Calculated properties

Crystal & Symmetry & System & Theory & Remark & Result \\
\hline
CsCl-type RuAl(110) / Si-terminated fluorite CoSi2(111) junction & - & listed from the bottom up, strained by up to 2.1%, each crystal's close-packed rows turned from the last one's by 9° & r2SCAN meta-GGA & an idealized interface & net Bader charge on the lower RuAl per unit interface area 0.4 e/nm²; net Bader charge per unit area on the top CoSi₂ -0.4 e/nm² \\
Ta₂O₅ in non-crystalline form & - & reaction Ta-O + NH3 → Ta-NH2 + H-O of one molecule with one Ta-O bond, one bond chosen as representative, 2.07 Å long, coordination 6 O at the attacked Ta and 3 Ta at the leaving O, angles to the bond at that O 106° and 106° & r2SCAN+rVV10 & barely checked against measurements; a learned potential made the glass; other bonds change too; probably about 0.2 eV too low, to judge by coupled cluster on molecules; the search is unsure in glasses with a metal; includes the molecule's move from another atom, where it may react more easily; the attacked bond doesn't fully break; a higher saddle may lie on the way & Ea (from the molecule's lowest state next to the bond) 1.34 eV \\
the reaction CH3NH2* → CH3NH* + H* on Ru(10-11) & - & - & harmonic transition-state theory on r2SCAN+rVV10//rev-vdW-DF2 & the same calculation in rev-vdW-DF2 missed its lab check on barriers & decadic logarithm of the forward rate coefficient in s⁻¹ at 200 °C 4.9; decadic logarithm of the forward rate coefficient in s⁻¹ at 300 °C 6.3; decadic logarithm of the forward rate coefficient in s⁻¹ at 400 °C 7.2; common logarithm of the rate constant of the back reaction in s⁻¹ per site, at 300 °C and unit coverages 1.0; log10 of the reaction probability per gas-surface collision at 300 °C 0.0 \\
Pd5TlSe & P4/mmm & r2SCAN structure & DFT (PBEsol) & - & average Fermi velocity 4.70 ×10⁵ m/s \\
amorphous SiO2 with 4.1 OH per nm² & - & reaction O-H* + Ru(tmm)(CO)3 → O-Ru(CO)3(tmm·H)* (Ru(tmm)(CO)3 = tricarbonyl(trimethylenemethane)ruthenium) at a full inhibitor layer of butyl(dimethylamino)dimethylsilane (bound by SiMe2(nBu)(NMe2) + H* → SiC6H15* + C2H7N; 2.1 per nm²), less one molecule per cell,, 1.45 nm² cell, gas at 10 Pa & transition-state theory on HSE06-D3(BJ)//r2SCAN+rVV10 & not checked against measurements; from a constrained structure, not a true saddle; one patch of a glass that a learned potential made; the product can fall back, so it assumes a further step that takes 1 s; the slab has a lower form; with estimated vibrations & log10 of net reaction events per site per second at 150 °C, disregarding competing reactions -9.9; log10 of net reaction events per site per second at 250 °C, disregarding competing reactions -9.6; log10 of net reaction events per site per second at 350 °C, disregarding competing reactions -10.4 \\
an N dangling bond (backed by three Ga) near the interface of Al2O3 on GaN(0001) & - & 1.1 Å into the GaN from interface 2, the N face, (000-1), of GaN against Al2O3, total charge +1, reaction: among the atoms of N-H + H on an anion, a step that breaks N-H and O-H and forms N-H, Al-O and O-H & r2SCAN meta-GGA & one path at one site in one model; not checked against measurements & final-state energy relative to the isolated neutral dangling bond, gas-phase H₂ and a hole at the GaN VBM -4.10 eV \\
Si₃N₄ in non-crystalline form & - & reaction Si-N + H2S → Si-SH + H-N of one molecule with one Si-N bond, initial state with the molecule next to one 1.82 Å bond chosen for a low-lying saddle point, target Si bound to 4 N, departing N bound to 3 Si at 90° and 134° from the bond & r2SCAN+rVV10 & a learned potential made the glass; other bonds change too; the molecule is no longer intact at the start & distance between the attacked Si and the leaving N 3.24 Å; distance between the attacked Si and the S of the molecule 2.54 Å; S(molecule)–H(transferred) distance 1.35 Å; internuclear distance r from the migrating H to the leaving-group N 2.65 Å \\
hydrolytic scission of the Si–Si bond of the silicon model cluster SiH₂(SiH₃)-SiH₃ in water with assistance from ethylenediamine (EDA) & - & associative pathway, 3 additional explicit waters, etchant concentration 1 mol/L & r2SCAN-D4/SMD//B3LYP-D4 & this method missed its lab check & free energy of activation ΔG_act (25 °C, max. rise from reactants or any prior minimum) 75.4 kJ mol⁻¹; log10 k (Eyring, per bond, k in s⁻¹, 25 °C, 1 M etchant) -0.4 \\
self-trapped holes (a peroxide at charge +2) in amorphous In-Zn oxide (In:Zn = 2:1) & - & on atoms within a few Å of an O site at the top of the valence band, originally bonded to Zn at 1.88 Å, Zn at 1.90 Å, In at 2.05 Å, Fermi level at the conduction band minimum, against the perfect film & r2SCAN meta-GGA & a learned potential made the glass; not checked against measurements, and a related check on crystals missed; one site in one model; the holes would rather be in the valence band & E^f (q = +2) 1.78 eV \\
bare C54-TiSi2(001) & - & tetraisopropoxohafnium adsorbed, 1.57 nm² cell, gas at 10 Pa & transition-state theory on r2SCAN+rVV10 & not checked against measurements; includes a rearrangement of the surface; the slab has a lower form & common logarithm of the fraction of sites occupied by the intact molecule at equilibrium at 250 °C, disregarding reactions 0.0 \\
Ce-substituted Pca2₁ Hf₀.₅Zr₀.₅O₂, 6.25% of cation sites & - & epitaxial constraint: polar phase (111), biaxial strain +1%, orientation of lowest energy for this phase, 1 SQS, Hf₁₅Zr₁₅Ce₂O₆₄ & DFT (PBEsol) & not checked against measurements & shortest edge length of the pseudo-cubic unit cell 5.086 Å; intermediate axis length of the pseudocubic unit cell 5.103 Å; largest pseudocubic lattice parameter 5.280 Å \\
the gas-phase reaction IrH(PF3)4 → Ir(PF3)4 + H & - & - & optB88-vdW//PBE0-D3(BJ) & not checked against measurements & ΔH_rxn at 298 K 331.5 kJ mol⁻¹ \\
amorphous InGaZnO₄ generated with a cooling rate of 3 K/ps & - & Zn atom (bonded to 5 O at 1.89 to 2.33 Å), no defects, quench #5 & HSE06 on r2SCAN geometries & such values missed their lab check; a learned potential made the glass & zinc-67 quadrupolar coupling C_Q -32.6 MHz \\
diamond cubic silicon & Fd3̄m & Re at an interstitial site (Reᵢ), charge -1, spin 1, about Td symmetry, nucleus: Si with 4 Si at 2.35 to 2.36 Å, 8.17 Å from the atom with the most spin, mean of 12 alike & HSE06 hybrid DFT & sensitive to the k-mesh & Voronoi spin population of the atom 0.006 electrons; Ns↑ − Ns↓ in the atom's PAW sphere 0.001 electrons; p-orbital spin population in the atom's PAW sphere 0.001 electrons \\
the gas-phase ion-pair formation e⁻ + CHFClI → CHClI⁺ + F⁻ + e⁻ & - & - & PBE0-D3(BJ)//ωB97X-D3(BJ) & not checked against measurements & 0 K thermochemical threshold energy 9.23 eV \\
fluorinated α-Al₂O₃(0001), θ(F) = 15.3 nm⁻² & - & reaction Al* + F* + SiI4(g) → AlI* + SiFI3(g) at a top Al atom (originally bonded to 3 O and 3 F), periodic surface cell, 1.37 nm² in area & HSE06-D3(BJ)//r2SCAN+rVV10 & not checked against measurements & ligand-uptake reaction energy 1.17 eV \\
β-ZrF4(-111) & - & reaction Zr* + F* + SiCl4(g) → ZrCl* + SiFCl3(g) at a top Zr atom (originally bonded to 6 F), 1.80 nm² cell & RPBE//r2SCAN+rVV10 & not checked against measurements & ligand-uptake reaction energy -0.11 eV \\
a free-standing (111) film of 3 cation layers cut from monoclinic (P21/c) ZrO2 & - & with 4 H2O taken up on each face per 49 Å² cell & r2SCAN+rVV10 & not checked against measurements & mean cation Bader charge QB in cation layer 1 from the surface, averaged over the upper and lower faces 2.68 e; mean cation Bader charge QB in cation layer 2 from the surface, averaged over the upper and lower faces 2.68 e \\
4H-silicon carbide & - & B-for-C substitution (BC), 4H, C(k) site, q = -1, defect concentration 1×10²⁰ cm⁻³, free-carrier scattering neglected, directionally averaged & HSE06 (partly with r2SCAN force constants) + T-matrix and Boltzmann transport & the same calculation in r2SCAN missed its lab check on dopants that give free carriers; the defect's scattering is probably a little low; the change in the bonds probably reaches beyond the atoms calculated & phonon thermal conductivity at room temperature with defect-induced force-constant changes but no mass difference 430 W/(m·K) \\
PH₂⁺ → PH⁺ + H (gas phase) & - & - & ωB97M-V//ωB97X-D3(BJ) & not checked against measurements & energy change on dissociation at 0 K 3.59 eV \\
CH₂C(O)CHO* → CH₂C(O)CO* + H* on Cu(111) & - & - & RPBE//rev-vdW-DF2 & not checked against measurements & ΔrE for separately adsorbed species 0.61 eV \\
the gas-phase dissociative ionization e⁻ + Zn(NH2) → Zn⁺ + NH2 + 2 e⁻ & - & - & r2SCAN-D4//ωB97X-D3(BJ) & not checked against measurements & 0 K thermochemical threshold energy 10.55 eV \\
Ge_Mo in Mo₃Si(110) (Si-terminated, site depth 1.5 Å) & - & structural relaxation displaces germanium from the site & r2SCAN+rVV10 on rescaled rev-vdW-DF2 geometries & the same calculation in rev-vdW-DF2 missed its lab check on pure metals & E_f(Ge_Mo) with respect to solid Ge and Mo 0.78 eV; E_segr from a like site at 4.1 Å depth to this site (negative if exothermic) -1.04 eV \\
α-NaHg & - & r²SCAN meta-GGA geometry, axes labelled b, a, c from longest to shortest & r2SCAN meta-GGA & - & (ρ₀λ)_a, constant mean free path 15.4 ×10⁻¹⁶ Ω m²; (ρ₀λ)_b, constant mean free path 32.6 ×10⁻¹⁶ Ω m²; ρλ along the c axis at constant λ 14.0 ×10⁻¹⁶ Ω m²; ρλ product (constant mean free path, from the direction-averaged conductivity) 18.0 ×10⁻¹⁶ Ω m² \\